Simulation summary

Calculations on Al(CH3CH(CH2)CH3)2(EtCp)(ads) → Al(CH3CH(CH2)CH3)2(ads) + EtCp(ads) on RuAl(110) with mixed Al/Ru termination with harmonic transition-state theory on rev-vdW-DF2 (remark: this method missed its lab check on barriers) yield a log10(k_rev/s⁻¹) at 300 °C, per site at unit coverages of 7.7 and a log₁₀ of the surface reaction probability per collision from the gas phase at 300 °C of 0.0.
Calculations on the reaction Zn(C2H5)2F* + RhF5* → Rh(C2H5)F5* + Zn(C2H5)F* on Rh(111) with harmonic transition-state theory on RPBE//rev-vdW-DF2 (remark: only an estimate, as no saddle converged; a reactant or product has no intact minimum; further bonds break past the saddle) yield a log10(k_rev/s⁻¹) at 300 °C, per site at unit coverages of -0.8.
With harmonic transition-state theory on rev-vdW-DF2, we obtain for the reaction Ru(C2H5)Cp(CO)2* + O* → Ru(C2H4)Cp(CO)2* + OH* on Ru(10-11) (remark: this method missed its lab check on barriers; a ligand is bound by another atom than usual; an adsorbate's ring lies on the surface, and has nearly left its metal; the barrier may be far too high, as the path may not begin at the reactant's lowest pose; only an estimate, as no saddle converged; further bonds break past the saddle) a log10(k_rev/s⁻¹) at 300 °C, per site at unit coverages of -7.0.
Calculations on the elementary step SiH3CH3* → SiH2CH3* + H* on the Co/Si-terminated CoSi(100) surface precovered by 3.2 Me-amd nm⁻² (1.56 nm² cell, Me-amd: N,N'-dimethylacetamidinate) with harmonic transition-state theory on RPBE//rev-vdW-DF2 (remark: the layer rearranges into a lower form than its reference; the layer has a lower arrangement that the search missed) yield a log10(k_rev/s⁻¹) at 300 °C, per site at unit coverages of 5.5.
Calculations on the reaction Mo(PhEt)2* → Mo(PhEt)* + PhEt* on Mo(110) (PhEt: ethylbenzene) with harmonic transition-state theory on rev-vdW-DF2 (remark: this method missed its lab check on barriers; an adsorbate's ring lies on the surface, and has nearly left its metal; the path may rise further; only an estimate, as no saddle converged) yield a log10(k_rev/s⁻¹) at 300 °C, per site at unit coverages of -26.6.
With harmonic transition-state theory on rev-vdW-DF2, we obtain for the elementary step cyclo[C(CH3)(NCH3)N(CH3)SiH2]* → cyclo[C(CH3)(NCH3)N(CH3)SiH]* + H* on NiSi(010) with mixed Ni/Si termination (lattice setting b < a < c) (remark: this method missed its lab check on barriers; no saddle, as the path falls straight to the products) a log10(k_rev/s⁻¹) at 300 °C, per site at unit coverages of 7.9.
With harmonic transition-state theory on r2SCAN+rVV10//rev-vdW-DF2, we obtain for the decomposition of adsorbed HCl to Cl and H adatoms on Si-terminated tetragonal-phase WSi2(112) already carrying 7.2 N adatoms per square nanometer (slab cell with a surface area of 1.24 nm²) (remark: the same calculation in rev-vdW-DF2 missed its lab check on clean surfaces' barriers; the surface itself rearranges; the saddle has no imaginary mode on a rigid slab) a log10(k_rev/s⁻¹) at 300 °C, per site at unit coverages of -5.5.
Calculations on the elementary step SiH4* + Cl* ⟶ SiH3* + HCl* on Cl-precovered Ir(111) at 7.8 Cl per nm² (slab cell with a surface area of 1.03 nm²) with harmonic transition-state theory on rev-vdW-DF2 (remark: this method missed its lab check on clean surfaces' barriers; a bond is so stretched that an adsorbate may be little more than its pieces; the layer rearranges into a higher form than its reference, and a lower one may exist; an adsorbed state may be short-lived; the search may have missed a lower arrangement of the layer; only an estimate, as no saddle converged) yield a log10(k_rev/s⁻¹) at 300 °C, per site at unit coverages of 2.4.
With harmonic transition-state theory on rev-vdW-DF2, we obtain for the reaction Si2H6* → SiH3SiH2* + H* on Si-terminated CoSi2(111) precovered with 2.7 Me-amd per nm² (1.49 nm² cell, Me-amd: N,N'-dimethylacetamidinate) (remark: this method missed its lab check on clean surfaces' barriers; the layer rearranges into a lower form than its reference; the layer rearranges into a higher form than its reference, and a lower one may exist; the layer has a lower arrangement that the search missed) a log10(k_rev/s⁻¹) at 300 °C, per site at unit coverages of 3.8.
With harmonic transition-state theory on rev-vdW-DF2, we obtain for the reaction Pt(MeCp)(CH3)2* → Pt(CH3)2* + (MeCp)* on Si-terminated PtSi(011) (axes b < a < c) (remark: this method missed its lab check on barriers; a pose with a barely broken bond is lower) a log10(k_rev/s⁻¹) at 300 °C, per site at unit coverages of 3.6.
Calculations on the reaction Si2H6* + F* → SiH3SiH2* + HF* on Si-terminated TaSi2(10-12) precovered with 15.7 F per nm² (1.53 nm² cell) with harmonic transition-state theory on rev-vdW-DF2 (remark: this method missed its lab check on clean surfaces' barriers; the surface itself rearranges; the layer rearranges into a lower form than its reference; an adsorbed state may be short-lived; the layer has a lower arrangement that the search missed; the search may have missed a lower arrangement of the layer; may include a further rebuilding of the surface) yield a log10(k_rev/s⁻¹) at 300 °C, per site at unit coverages of -0.2.
With harmonic transition-state theory on RPBE//rev-vdW-DF2, we obtain for the reaction Al(CH3)2Cl* + Ti(CH3)Cl3* → Al(CH3)2Cl2* + Ti(CH3)Cl2* on the Al-terminated Al3Ti(110) surface (remark: further bonds break past the saddle) a log10(k_rev/s⁻¹) at 300 °C, per site at unit coverages of 2.8.
Calculations on the reaction SiH4* → SiH3* + H* on Si-terminated tetragonal MoSi2(112) precovered with 3.6 (Cp) per nm² (slab cell with a surface area of 1.65 nm²) with harmonic transition-state theory on optB88-vdW//rev-vdW-DF2 (remark: the same calculation in rev-vdW-DF2 missed its lab check on clean surfaces' barriers; the layer rearranges into a higher form than its reference, and a lower one may exist; the barrier may be too high, as the path starts above the reactants' lowest state; the search may have missed a lower arrangement of the layer) yield a log10(k_rev/s⁻¹) at 300 °C, per site at unit coverages of 3.0.